DFT results

DFT-r2SCAN run on C54 TiSi2 (Fddd) finished: average QTAIM charge of Ti = 1.25 e, average QTAIM charge of Si = -0.63 e
DFT-r2SCAN run on Mn3Ni12Cu (P4/mmm) finished: average QTAIM charge of Mn = 0.68 e, average QTAIM charge of Ni = -0.17 e, average QTAIM charge of Cu = 0.03 e
DFT-r2SCAN run on manganese cobalt arsenide (Mn3CoAs4) (P2/m, No. 10) finished: average QTAIM charge of Mn = 0.88 e, average QTAIM charge of Co = 0.29 e, average QTAIM charge of As = -0.73 e
r2SCAN+rVV10 run on C10H10FNO3S (P-1, No. 2) finished: average QTAIM charge of C = 0.31 e, average QTAIM charge of H = 0.14 e, average QTAIM charge of O = -1.24 e, average QTAIM charge of N = -1.35 e, average QTAIM charge of S = 1.29 e, average QTAIM charge of F = -0.69 e
r2SCAN+rVV10 run on cuprous aluminum tetrabromide (CuAlBr4) (P-42c, No. 112) finished: average QTAIM charge of Cu = 0.54 e, average QTAIM charge of Al = 2.35 e, average QTAIM charge of Br = -0.72 e
DFT-r2SCAN run on Ca-Mg-Pd compound Ca4MgPd5 (P4/mmm, No. 123) finished: average QTAIM charge of Ca = 1.33 e, average QTAIM charge of Mg = 1.56 e, average QTAIM charge of Pd = -1.37 e
DFT-r2SCAN run on Y3Co2In (P4/mmm) finished: average QTAIM charge of Y = 1.44 e, average QTAIM charge of Co = -1.54 e, average QTAIM charge of In = -1.23 e
DFT-r2SCAN run on La-Sc-Pd compound LaScPd2 (P4/mmm, No. 123) finished: average QTAIM charge of La = 1.25 e, average QTAIM charge of Sc = 1.61 e, average QTAIM charge of Pd = -1.43 e
DFT-r2SCAN run on Ruddlesden–Popper Ti2Nd2O5S2 finished: average QTAIM charge of Nd = 2.06 e, average QTAIM charge of Ti = 2.32 e, average QTAIM charge of O = -1.24 e, average QTAIM charge of S = -1.29 e
DFT-r2SCAN run on lithium silver neptunium oxide (Li2AgNpO6) (C2/m, No. 12) (remark: Its Ag is formally divalent, but has no moment here. Opposed spins weren't tried, and may lie lower and have a far wider gap, so this state and its values may be false) finished: average QTAIM charge of Li = 0.91 e, average QTAIM charge of Ag = 1.23 e, average QTAIM charge of Np = 2.96 e, average QTAIM charge of O = -1.00 e
DFT-r2SCAN run on Pb6B10O21 (P-1, No. 2) finished: average QTAIM charge of Pb = 1.45 e, average QTAIM charge of B = 2.42 e, average QTAIM charge of O = -1.57 e
DFT-r2SCAN run on Ra-Hg compound RaHg4 (I4/mmm, No. 139) finished: average QTAIM charge of Ra = 1.38 e, average QTAIM charge of Hg = -0.34 e
DFT-r2SCAN run on Zr2RhIr3Si4 (P-4m2) finished: average QTAIM charge of Zr = 1.79 e, average QTAIM charge of Rh = -1.01 e, average QTAIM charge of Ir = -2.64 e, average QTAIM charge of Si = 1.34 e
DFT-r2SCAN run on La-Zn-Ga compound LaZnGa (P6_3/mmc, No. 194) finished: average QTAIM charge of La = 1.44 e, average QTAIM charge of Zn = -0.45 e, average QTAIM charge of Ga = -0.99 e
DFT-r2SCAN run on Ti-Cr-Ga compound Ti2CrGa (P4/mmm, No. 123) finished: average QTAIM charge of Ti = 1.04 e, average QTAIM charge of Cr = -0.91 e, average QTAIM charge of Ga = -1.16 e
r2SCAN+rVV10 run on barium actinium indium sulfide (BaAcInS4) (P2_1/m, No. 11) finished: average QTAIM charge of Ba = 1.53 e, average QTAIM charge of In = 1.23 e, average QTAIM charge of Ac = 2.09 e, average QTAIM charge of S = -1.21 e
DFT-r2SCAN run on D023 HfAl3 (I4/mmm) finished: average QTAIM charge of Hf = 0.70 e, average QTAIM charge of Al = -0.23 e
DFT-r2SCAN run on terbium iron phosphide (TbFe4P12) (Im-3, No. 204) finished: average QTAIM charge of Tb = 1.76 e, average QTAIM charge of Fe = 0.27 e, average QTAIM charge of P = -0.24 e
DFT-r2SCAN run on CaMgAu (P4/nmm) finished: average QTAIM charge of Ca = 1.38 e, average QTAIM charge of Mg = 1.42 e, average QTAIM charge of Au = -2.80 e
r2SCAN+rVV10 run on C22H24CdCl2N8O2S2 (P-1, No. 2) finished: average QTAIM charge of Cd = 1.32 e, average QTAIM charge of C = 0.24 e, average QTAIM charge of O = -1.17 e, average QTAIM charge of N = -0.79 e, average QTAIM charge of H = 0.11 e, average QTAIM charge of S = 0.41 e
r2SCAN+rVV10 run on Y3SbSe2 (Immm, No. 71) finished: average QTAIM charge of Y = 1.71 e, average QTAIM charge of Sb = -1.89 e, average QTAIM charge of Se = -1.62 e
r2SCAN+rVV10 run on rubidium neptunium plutonium sulfide (Rb2NpPuS4) (P2/m, No. 10) finished: average QTAIM charge of Rb = 0.80 e, average QTAIM charge of Np = 1.89 e, average QTAIM charge of Pu = 1.81 e, average QTAIM charge of S = -1.32 e
DFT-r2SCAN run on Mg-Pd-In compound Mg5Pd6In (Immm, No. 71) finished: average QTAIM charge of Mg = 1.59 e, average QTAIM charge of Pd = -1.39 e, average QTAIM charge of In = 0.42 e
DFT-r2SCAN run on magnesium gallium nitride (Mg4Ga2N) (I4_1/amd, No. 141) finished: average QTAIM charge of Mg = 1.61 e, average QTAIM charge of Ga = -1.90 e, average QTAIM charge of N = -2.62 e
DFT-r2SCAN run on copper gallium selenide (Cu5GaSe6) (Fmm2, No. 42) finished: average QTAIM charge of Cu = 0.49 e, average QTAIM charge of Ga = 1.04 e, average QTAIM charge of Se = -0.58 e
DFT-r2SCAN run on La-Co-Ni compound La6CoNi2 (P2_1/c, No. 14) finished: average QTAIM charge of La = 0.78 e, average QTAIM charge of Co = -1.48 e, average QTAIM charge of Ni = -1.62 e
r2SCAN+rVV10 run on calcium gold antimonide (Ca5Au2Sb5) (C2/m, No. 12) finished: average QTAIM charge of Ca = 1.42 e, average QTAIM charge of Au = -0.97 e, average QTAIM charge of Sb = -1.03 e
DFT-r2SCAN run on francium lead fluoride (Fr2PbF4) (I4/mmm, No. 139) finished: average QTAIM charge of Fr = 0.92 e, average QTAIM charge of Pb = 1.56 e, average QTAIM charge of F = -0.85 e
DFT-r2SCAN run on Ca-Ru-Zn compound Ca2RuZn3 (R-3m, No. 166) finished: average QTAIM charge of Ca = 1.29 e, average QTAIM charge of Ru = -1.22 e, average QTAIM charge of Zn = -0.46 e
DFT-r2SCAN run on Sr3La2PuN6 (C2/m) finished: average QTAIM charge of Sr = 1.43 e, average QTAIM charge of La = 1.82 e, average QTAIM charge of Pu = 2.14 e, average QTAIM charge of N = -1.68 e
r2SCAN+rVV10 run on europium tin phosphide (EuSnP) (P4/nmm, No. 129) finished: average QTAIM charge of Eu = 1.45 e, average QTAIM charge of Sn = 0.03 e, average QTAIM charge of P = -1.48 e
DFT-r2SCAN run on Nd6Mg23C (Fm-3m) finished: average QTAIM charge of Nd = 1.13 e, average QTAIM charge of Mg = -0.20 e, average QTAIM charge of C = -2.13 e